DFT results

## La4Mg3O9 (Cc)
HSE06 hybrid DFT results
calculated smallest valence-to-conduction band separation at the same k-point: 4.67 eV

## Ca2MnSi2O7 (P-42_1m)
HSE06 hybrid DFT results
calculated smallest valence-to-conduction band separation at the same k-point: 4.53 eV
D_calc: 3.16 g/cm3
energy above the convex hull of competing phases: 36 meV/atom